Calculated properties

- tetragonal In1 Pd4 Pt4 [I4/mmm]: HSE06 formation energy -0.3 eV per atom
- tetragonal Pt2 Sc1 Zn1 [P4/mmm]: PBEsol formation energy -0.9 eV per atom
- Ni2GeSi [Pmc21]: MACE-MPA-0 (machine-learned potential) formation energy -0.4 eV per atom
- orthorhombic Cu2 Sc1 Si1 [Cmcm]: r²SCAN formation energy -0.5 eV per atom
- orthorhombic Ag1 In2 Mn1 S2 Se2 [Fmm2]: vdW-DF2 (remark: doubtful: it includes the strain energy of another functional's geometry) formation energy -0.5 eV per atom
- orthorhombic B3 Ta1 V1 [Cmcm]: PET-MAD-S 1.6 (machine-learned potential) formation energy -0.8 eV per atom
- tetragonal Au1 Ba1 Mg2 Si1 [I4mm]: r2SCAN+rVV10 (remark: doubtful: it includes the strain energy of another functional's geometry) formation energy -0.5 eV per atom
- hexagonal Fe3 Ga1 Si2 [P6/mmm]: r²SCAN (remark: doubtful: it includes the strain energy of another functional's geometry) formation energy -0.2 eV per atom
- monoclinic Mg2 O3 Zn1 [C2/c]: MACE-MPA-0 (machine-learned potential) formation energy -2.4 eV per atom
- rhombohedral Cd1 Pb2 Se4 Sn1 [R3m]: PBEsol formation energy -0.5 eV per atom
- rhombohedral Ba1 Mg1 O8 S1 Se1 [R3]: r2SCAN+D3(BJ) (remark: doubtful: it includes the strain energy of another functional's geometry) formation energy -2.0 eV per atom
- rhombohedral Cr3 Fe5 Mn3 Si5 [R3m]: PBEsol (remark: doubtful) formation energy -0.4 eV per atom
- cubic Al1 Y1 [Pm-3m]: SevenNet-l3i5 (machine-learned potential) formation energy -0.4 eV per atom
- orthorhombic Cd3 S1 Te3 Zn1 [Amm2]: PET-OMat-S+D3(BJ) (machine-learned potential) formation energy -0.4 eV per atom
- LaTaGe [P4/nmm]: BEEF-vdW (remark: doubtful: it includes the strain energy of another functional's geometry) formation energy -0.5 eV per atom
- monoclinic S4 Se4 Sn3 Ta1 [Pm]: rVV10 formation energy -0.5 eV per atom
- orthorhombic Ga5 Ge1 [Cmmm]: HSE06 (remark: doubtful: it includes the strain energy of another functional's geometry) formation energy 0.1 eV per atom
- Sn2GeSiO8 [P2/m]: PBEsol formation energy -1.9 eV per atom
- YZrP2 [R-3m]: PET-OMat-S (machine-learned potential) formation energy -1.5 eV per atom
- trigonal Ge1 O6 Pb1 Te1 [P312]: LDA (remark: doubtful: it includes the strain energy of another functional's geometry) formation energy -1.7 eV per atom
- tetragonal Ba2 Ni1 P8 Pd3 [P-4m2]: r²SCAN formation energy -0.8 eV per atom
- rhombohedral Br1 Ca2 N1 [R-3m]: PBEsol formation energy -1.5 eV per atom
- orthorhombic Cr3 Ga2 Mn1 [Amm2]: PBEsol formation energy -0.1 eV per atom
- orthorhombic N5 Ti1 V1 Zr3 [Imm2]: LDA (remark: not the ground state; doubtful: it includes the strain energy of another functional's geometry) formation energy -2.1 eV per atom
- rhombohedral Au2 In2 Ni3 [R-3m]: MACE-MPA-0 (machine-learned potential) formation energy -0.1 eV per atom
- trigonal C1 Ge3 Si2 [P3m1]: LDA (remark: doubtful: it includes the strain energy of another functional's geometry) formation energy 0.4 eV per atom
- monoclinic Bi1 O6 Sc1 Sr2 [P2<sub>1</sub>/c]: PBEsol formation energy -2.5 eV per atom
- tetragonal Ag1 Ga2 Sc2 [P4/mbm]: r2SCAN+D3(BJ)-ATM formation energy -0.6 eV per atom
- monoclinic Co2 Ge1 Sn1 [P2<sub>1</sub>/c]: HSE06 (remark: doubtful: it includes the strain energy of another functional's geometry) formation energy 0.2 eV per atom
- BaCu2HfSe4 [I222]: r2SCAN+SOC (remark: doubtful: it includes the strain energy of another functional's geometry) formation energy -1.2 eV per atom
- hexagonal Cr3 Nb2 Si1 [P6<sub>3</sub>/mmc]: optB86b-vdW (remark: doubtful: it includes the strain energy of another functional's geometry) formation energy -0.3 eV per atom
- orthorhombic Br2 Cs1 F2 Rb1 [Cmcm]: LDA (remark: doubtful: it includes the strain energy of another functional's geometry) formation energy -2.0 eV per atom